Relaxed structures from a DFT study of Cd on B's site at the B core of the 30° Shockley partial in BAs (F-43m)

They can include metastable forms and reference structures, such as a clean host or a free molecule. Learned potentials proposed many of the starting structures, and made any amorphous part.

The defect in the dipole's cell (As288B287Cd, charge +1), relaxed in r2SCAN with forces of up to 0.13 eV/Å left:
576
Lattice="18.0959 -16.6167 0.8433 17.1672 16.6167 -0.6945 0 0 13.5337" pbc="T T T"
As 10.555 7.94 -0.261
B 12.532 8.62 -0.164
B 24.254 8.649 -0.213
B 14.58 3.103 -0.054
As 14.529 5.174 -0.112
As 20.395 5.181 -0.088
B 16.483 5.863 -0.09
B 22.331 5.884 -0.131
As 16.466 7.935 -0.105
As 22.315 7.945 -0.146
B 18.42 8.625 -0.101
As 12.552 10.699 -0.143
As 18.426 10.695 -0.081
B 14.526 11.389 -0.089
B 20.377 11.385 -0.1
As 18.507 2.414 -0.013
B 20.441 3.112 -0.036
As 14.581 13.465 -0.024
As 20.405 13.456 -0.048
B 16.553 14.165 -0.001
As 16.665 -0.352 0.091
As 22.477 -0.343 0.124
B 12.802 0.333 0.079
B 18.597 0.343 0.076
B 24.384 0.388 0.125
B 22.64 -2.42 0.25
As 10.909 -0.385 0.151
B 10.942 -2.468 0.254
As 24.702 -5.876 0.393
B 9.052 -5.297 0.398
As 9.054 -3.278 0.393
As 7.088 -5.927 0.494
B 26.679 -5.161 0.494
As 26.676 -3.062 0.46
B 5.177 -2.47 0.602
As 5.231 -0.37 0.734
B 28.702 -2.391 0.763
B 3.349 0.353 0.817
As 34.782 -0.357 0.956
B 32.867 0.357 1.003
As 3.549 2.435 1
As 28.839 -0.304 1.117
B 5.553 3.11 1.079
As 5.595 5.187 1.156
B 29.108 3.187 1.284
As 29.136 5.239 1.314
B 7.581 5.848 1.323
B 9.568 8.647 1.398
As 9.651 2.364 1.499
As 27.169 2.54 1.488
As 11.567 5.165 1.498
B 25.231 5.958 1.463
As 13.521 7.934 1.542
As 25.228 7.992 1.46
B 11.611 3.088 1.566
B 23.34 3.143 1.606
As 17.469 5.174 1.613
As 23.31 5.212 1.554
B 13.532 5.858 1.561
B 19.414 5.867 1.603
As 19.395 7.934 1.587
B 15.485 8.624 1.582
B 21.339 8.627 1.557
As 15.499 10.699 1.603
As 21.341 10.688 1.572
B 17.461 11.391 1.62
As 8.097 -0.561 1.741
As 15.576 2.411 1.665
As 21.418 2.426 1.665
B 17.518 3.104 1.666
As 17.506 13.465 1.678
B 19.462 14.163 1.67
As 15.794 -14.171 1.84
B 17.752 -13.473 1.833
As 13.75 -0.361 1.805
As 19.571 -0.351 1.789
As 25.373 -0.302 1.819
B 9.908 0.313 1.809
B 15.68 0.341 1.775
B 21.484 0.352 1.778
As 17.797 -11.402 1.9
B 13.912 -10.696 1.949
B 19.76 -10.714 1.92
As 19.777 -8.64 1.949
B 15.864 -7.944 1.943
As 15.848 -5.877 1.934
B 17.794 -5.187 1.926
As 11.915 -3.139 1.949
As 17.747 -3.117 1.881
B 13.841 -2.431 1.887
B 19.688 -2.423 1.885
As 13.918 -8.633 1.971
B 21.741 -7.956 1.995
As 21.733 -5.878 1.982
B 11.946 -5.205 1.988
B 23.695 -5.184 2.048
As 23.658 -3.104 1.987
As 25.695 -8.671 2.145
B 10.02 -7.968 2.077
As 10.015 -5.921 2.083
B 8.071 -2.566 2.075
B 25.611 -2.37 2.052
As 27.679 -5.873 2.221
B 6.116 -5.245 2.21
As 6.13 -3.195 2.245
B 27.152 0.58 2.167
B 29.666 -5.205 2.373
As 29.707 -3.123 2.44
B 6.351 0.318 2.404
B 31.713 -2.444 2.512
As 2.393 -0.36 2.489
B 0.479 0.351 2.532
As 31.909 -0.357 2.669
B 30.028 0.35 2.732
As 6.558 2.385 2.764
As 30.081 2.454 2.907
B 28.165 5.93 3.029
B 8.58 3.026 3.094
B 26.202 3.302 3.139
As 8.58 5.133 3.059
As 26.2 5.309 3.131
As 10.557 7.941 3.122
B 10.557 5.846 3.154
As 22.315 7.949 3.238
B 12.531 8.628 3.216
B 24.256 8.653 3.174
As 12.549 10.712 3.233
As 12.622 2.4 3.308
As 24.321 2.467 3.293
B 14.575 3.099 3.333
B 20.44 3.115 3.349
As 14.527 5.17 3.273
As 20.395 5.184 3.297
B 16.482 5.862 3.295
B 22.331 5.888 3.252
As 16.466 7.934 3.278
B 18.42 8.626 3.283
As 18.43 10.697 3.301
B 14.525 11.393 3.295
B 20.383 11.389 3.282
As 20.42 13.46 3.332
B 24.351 0.373 3.44
As 18.508 2.415 3.373
As 14.573 13.469 3.357
B 16.547 14.166 3.384
As 18.707 -14.175 3.512
B 20.682 -13.477 3.541
As 16.671 -0.352 3.479
As 22.465 -0.338 3.488
B 12.744 0.333 3.484
B 18.596 0.344 3.466
B 14.85 -13.462 3.558
As 14.88 -11.393 3.619
As 20.734 -11.405 3.612
B 16.831 -10.705 3.602
As 16.842 -8.635 3.629
B 18.796 -7.947 3.637
As 18.782 -5.876 3.628
B 14.869 -5.188 3.626
As 14.827 -3.121 3.582
As 20.689 -3.116 3.601
B 10.928 -2.455 3.642
B 16.761 -2.423 3.56
B 22.635 -2.41 3.63
As 10.812 -0.392 3.556
B 22.711 -10.726 3.678
As 11.003 -8.642 3.74
As 22.732 -8.643 3.703
B 12.944 -7.946 3.675
As 12.931 -5.885 3.668
B 20.736 -5.188 3.653
B 24.707 -7.959 3.802
As 24.712 -5.862 3.772
B 9.026 -5.229 3.788
As 9.015 -3.164 3.786
As 26.703 -3.038 3.815
As 7.083 -5.914 3.882
B 26.689 -5.146 3.862
B 5.207 -2.473 3.982
B 27.236 0.577 4.001
B 28.741 -2.396 4.124
As 5.347 -0.388 4.092
B 3.422 0.345 4.17
As 34.769 -0.356 4.356
As 29.002 -0.319 4.374
B 32.854 0.353 4.393
As 3.563 2.43 4.375
B 5.561 3.105 4.451
As 5.6 5.186 4.534
B 29.139 3.202 4.628
As 27.216 2.534 4.707
As 29.147 5.247 4.685
B 7.584 5.849 4.703
B 25.239 5.943 4.845
As 25.232 7.985 4.847
B 9.568 8.653 4.778
As 9.624 2.354 4.889
As 11.56 5.16 4.883
As 23.312 5.211 4.936
B 13.529 5.856 4.943
As 13.519 7.932 4.921
B 21.337 8.626 4.941
As 25.532 -0.276 5.039
As 15.578 2.411 5.048
As 21.424 2.427 5.049
B 11.598 3.079 4.952
B 23.344 3.146 4.979
As 17.469 5.175 4.997
B 19.413 5.868 4.987
As 19.393 7.935 4.972
B 15.484 8.623 4.964
As 15.501 10.697 4.983
As 21.337 10.687 4.959
B 17.463 11.39 5.002
B 19.468 14.163 5.047
B 17.519 3.106 5.05
As 17.51 13.464 5.056
As 15.796 -14.171 5.225
B 17.753 -13.471 5.221
As 13.765 -0.36 5.173
As 19.582 -0.349 5.178
B 9.8 0.302 5.247
B 15.687 0.342 5.151
B 21.503 0.354 5.156
As 17.798 -11.399 5.284
B 13.92 -10.689 5.328
B 19.761 -10.71 5.305
As 19.78 -8.635 5.333
B 15.867 -7.941 5.326
As 15.851 -5.874 5.319
B 17.796 -5.184 5.31
As 11.918 -3.141 5.325
As 17.75 -3.115 5.266
B 13.843 -2.431 5.266
B 19.693 -2.421 5.269
As 13.922 -8.629 5.354
B 10.022 -7.971 5.445
B 21.746 -7.949 5.378
As 10.017 -5.925 5.445
As 21.742 -5.869 5.363
B 11.948 -5.206 5.366
B 23.709 -5.17 5.426
As 23.682 -3.085 5.357
B 25.648 -2.347 5.403
As 25.697 -8.668 5.526
B 8.044 -2.558 5.544
As 27.68 -5.864 5.598
B 6.109 -5.246 5.599
As 6.115 -3.201 5.647
B 29.665 -5.202 5.757
As 29.709 -3.119 5.823
As 2.427 -0.36 5.849
B 6.236 0.337 5.846
B 31.707 -2.44 5.9
As 8.037 -0.556 5.909
B 0.515 0.352 5.892
As 31.858 -0.347 6.064
B 29.935 0.382 6.11
As 6.531 2.397 6.159
As 30.055 2.467 6.285
As 8.575 5.136 6.445
B 28.175 5.924 6.405
B 8.569 3.032 6.481
B 26.254 3.179 6.47
As 26.231 5.245 6.491
B 10.553 5.847 6.538
As 10.555 7.943 6.504
B 24.251 8.656 6.549
B 22.331 5.884 6.633
As 22.315 7.946 6.62
B 12.532 8.622 6.595
As 12.553 10.701 6.609
B 24.483 0.41 6.729
As 12.631 2.402 6.688
As 24.346 2.466 6.658
B 14.579 3.104 6.715
B 20.443 3.113 6.731
As 14.528 5.175 6.656
As 20.395 5.182 6.68
B 16.482 5.865 6.679
As 16.465 7.936 6.663
B 18.419 8.626 6.667
As 18.425 10.697 6.687
B 14.528 11.39 6.674
B 20.376 11.386 6.668
As 14.584 13.465 6.734
As 20.404 13.457 6.72
As 22.55 -0.335 6.835
B 12.8 0.333 6.848
As 18.509 2.414 6.756
B 16.557 14.166 6.762
As 18.718 -14.175 6.891
B 14.84 -13.465 6.941
B 20.69 -13.478 6.92
B 16.759 -2.422 6.943
As 10.908 -0.384 6.92
As 16.666 -0.352 6.865
B 18.598 0.344 6.851
As 14.878 -11.393 7.001
As 20.738 -11.405 6.993
B 16.831 -10.705 6.986
As 16.843 -8.634 7.012
B 18.799 -7.945 7.02
As 18.788 -5.872 7.01
B 14.866 -5.187 7.009
B 20.745 -5.183 7.034
As 14.823 -3.119 6.966
As 20.705 -3.109 6.981
B 10.941 -2.468 7.022
B 22.663 -2.408 7.005
B 22.714 -10.728 7.059
As 10.999 -8.638 7.121
As 22.735 -8.644 7.084
B 12.943 -7.946 7.058
As 12.927 -5.884 7.052
B 24.709 -7.958 7.183
As 24.714 -5.861 7.153
B 9.051 -5.295 7.164
B 26.69 -5.144 7.244
As 9.054 -3.277 7.16
As 26.702 -3.033 7.194
As 7.086 -5.922 7.26
B 5.176 -2.468 7.37
B 28.728 -2.402 7.513
As 5.23 -0.368 7.503
B 3.347 0.354 7.585
As 34.804 -0.356 7.714
B 32.901 0.357 7.739
As 28.967 -0.323 7.793
As 3.548 2.436 7.767
B 5.553 3.111 7.846
As 5.595 5.188 7.922
B 29.138 3.198 8.029
As 29.148 5.248 8.074
B 7.581 5.849 8.088
As 27.198 2.583 8.18
B 25.241 5.947 8.195
As 25.232 7.986 8.209
B 9.566 8.652 8.162
As 9.65 2.364 8.266
B 11.61 3.089 8.333
As 11.566 5.167 8.265
As 23.319 5.207 8.312
B 13.531 5.861 8.327
As 13.519 7.938 8.307
B 15.483 8.626 8.349
B 21.34 8.626 8.324
As 21.34 10.688 8.34
B 27.247 0.583 8.353
As 15.577 2.412 8.433
As 21.437 2.425 8.425
B 17.52 3.105 8.433
B 23.36 3.135 8.361
As 17.47 5.175 8.381
B 19.415 5.867 8.37
As 19.395 7.935 8.355
As 15.496 10.701 8.37
B 17.459 11.392 8.388
As 17.502 13.466 8.446
B 19.459 14.164 8.439
As 8.096 -0.561 8.51
As 19.611 -0.349 8.548
As 25.438 -0.315 8.482
B 15.68 0.342 8.544
B 21.551 0.353 8.523
As 15.8 -14.17 8.603
B 17.756 -13.47 8.601
As 17.755 -3.113 8.645
B 19.701 -2.42 8.647
As 13.75 -0.36 8.573
B 9.906 0.314 8.576
As 17.801 -11.399 8.666
B 13.921 -10.69 8.713
B 19.763 -10.712 8.687
As 13.923 -8.628 8.737
As 19.78 -8.637 8.715
B 15.868 -7.941 8.708
As 15.852 -5.874 8.7
As 21.74 -5.874 8.746
B 17.799 -5.183 8.691
As 11.915 -3.139 8.715
As 23.679 -3.101 8.748
B 13.841 -2.43 8.654
B 10.022 -7.97 8.838
B 21.746 -7.953 8.761
As 10.016 -5.922 8.848
B 11.947 -5.205 8.754
B 23.707 -5.181 8.812
B 8.07 -2.566 8.842
B 25.65 -2.379 8.809
As 25.695 -8.669 8.91
As 27.678 -5.865 8.983
B 6.116 -5.246 8.977
As 6.129 -3.196 9.013
B 29.671 -5.223 9.13
As 29.726 -3.155 9.189
B 6.348 0.319 9.173
B 31.725 -2.448 9.273
As 2.391 -0.36 9.26
B 0.476 0.351 9.302
As 31.959 -0.357 9.407
B 30.084 0.347 9.446
As 6.557 2.385 9.532
As 30.07 2.45 9.676
As 8.579 5.134 9.826
B 28.171 5.933 9.79
B 8.579 3.026 9.861
B 26.207 3.322 9.891
As 26.199 5.325 9.872
B 10.555 5.847 9.921
As 10.554 7.943 9.889
B 24.261 8.64 9.935
As 14.526 5.173 10.039
B 22.34 5.881 10.016
As 16.465 7.935 10.045
As 22.319 7.944 10.003
B 12.53 8.627 9.984
B 18.42 8.626 10.05
As 12.546 10.709 10.004
B 20.382 11.388 10.05
As 12.621 2.4 10.074
As 18.516 2.414 10.136
As 24.333 2.475 10.063
B 14.575 3.101 10.099
B 20.451 3.11 10.112
As 20.401 5.18 10.061
B 16.482 5.863 10.062
As 18.429 10.698 10.069
B 14.521 11.393 10.064
As 14.569 13.47 10.13
As 20.419 13.46 10.1
As 16.683 -0.351 10.24
As 22.522 -0.348 10.249
B 18.617 0.344 10.223
B 24.443 0.378 10.235
B 16.543 14.167 10.155
As 18.705 -14.176 10.281
B 14.843 -13.465 10.326
B 20.68 -13.478 10.31
As 14.83 -3.119 10.348
B 16.766 -2.422 10.324
As 10.811 -0.392 10.323
B 12.743 0.333 10.25
As 14.88 -11.392 10.385
As 20.732 -11.406 10.38
B 16.832 -10.706 10.368
B 22.709 -10.729 10.445
As 16.842 -8.634 10.396
B 12.947 -7.943 10.441
B 18.797 -7.948 10.402
As 12.933 -5.883 10.434
As 18.784 -5.875 10.392
B 14.872 -5.186 10.391
B 20.741 -5.19 10.418
As 20.697 -3.115 10.364
B 10.928 -2.456 10.409
B 22.655 -2.422 10.396
As 11.005 -8.64 10.504
As 22.73 -8.647 10.469
As 24.707 -5.872 10.541
B 24.705 -7.965 10.568
As 7.087 -5.923 10.646
B 9.027 -5.232 10.554
B 26.683 -5.155 10.636
As 9.016 -3.167 10.553
As 26.702 -3.049 10.611
Cd 27.056 0.454 10.648
B 5.207 -2.474 10.751
B 28.789 -2.483 10.895
As 5.345 -0.389 10.861
B 3.418 0.343 10.941
As 29.234 -0.482 11.107
As 34.759 -0.356 11.132
As 3.561 2.428 11.143
B 32.837 0.351 11.172
B 5.559 3.103 11.218
As 5.598 5.183 11.301
B 29.138 3.225 11.411
As 29.156 5.266 11.455
B 7.583 5.846 11.47
B 9.565 8.648 11.548
As 27.168 2.738 11.573
As 11.56 5.16 11.65
B 25.244 5.93 11.619
As 25.235 7.976 11.615
As 9.624 2.354 11.656
B 11.597 3.08 11.718
As 23.315 5.206 11.706
B 13.528 5.857 11.71
As 13.518 7.934 11.691
As 19.394 7.933 11.737
B 15.483 8.623 11.732
B 21.339 8.624 11.707
As 21.338 10.684 11.725
As 15.58 2.411 11.812
As 21.429 2.424 11.815
B 17.522 3.104 11.813
B 23.35 3.139 11.759
As 17.471 5.174 11.762
B 19.416 5.866 11.751
As 15.498 10.698 11.753
B 17.461 11.39 11.77
As 17.507 13.464 11.825
B 19.466 14.163 11.816
As 13.767 -0.36 11.936
As 19.596 -0.351 11.936
B 15.69 0.341 11.911
B 21.53 0.352 11.923
As 15.784 -14.174 11.996
B 17.745 -13.474 11.989
As 17.752 -3.113 12.03
B 13.844 -2.431 12.031
B 19.698 -2.422 12.033
B 9.801 0.301 12.013
As 17.793 -11.403 12.052
B 13.927 -10.675 12.095
B 19.755 -10.716 12.072
As 13.926 -8.62 12.121
As 19.773 -8.644 12.1
B 21.736 -7.965 12.145
B 15.871 -7.936 12.093
As 15.853 -5.871 12.085
As 21.724 -5.892 12.132
B 11.949 -5.207 12.132
B 17.799 -5.183 12.076
As 11.919 -3.141 12.091
As 23.642 -3.146 12.136
As 25.309 -0.428 12.093
B 10.023 -7.974 12.212
As 10.018 -5.927 12.212
B 23.683 -5.213 12.198
B 25.602 -2.449 12.232
As 25.694 -8.672 12.295
B 8.045 -2.56 12.31
As 27.673 -5.871 12.376
B 6.111 -5.253 12.365
As 6.116 -3.205 12.412
B 29.662 -5.223 12.541
As 29.71 -3.15 12.626
As 2.42 -0.361 12.62
B 6.237 0.336 12.613
B 31.699 -2.448 12.68
As 8.038 -0.557 12.674
B 0.502 0.35 12.668
As 31.824 -0.351 12.858
B 29.861 0.379 12.936
As 6.531 2.397 12.926
As 30.026 2.463 13.067
B 8.569 3.031 13.248
As 8.575 5.135 13.212
B 28.167 5.925 13.183
B 26.222 3.211 13.333
As 26.211 5.265 13.308
B 10.554 5.845 13.305
As 12.631 2.401 13.453
As 24.322 2.457 13.453
As 18.713 -14.177 13.659
B 14.823 -13.471 13.713
B 20.687 -13.481 13.687
As 14.823 -3.119 13.732
B 16.759 -2.423 13.708
As 14.87 -11.396 13.771
As 20.735 -11.408 13.76
B 16.825 -10.71 13.754
B 22.711 -10.733 13.827
As 16.839 -8.637 13.78
B 18.794 -7.95 13.787
B 12.942 -7.946 13.827
As 12.926 -5.884 13.82
As 18.78 -5.878 13.778
B 14.867 -5.187 13.776
B 20.735 -5.193 13.803
As 20.688 -3.119 13.751
As 22.729 -8.651 13.853
As 10.997 -8.638 13.892
B 24.704 -7.968 13.954
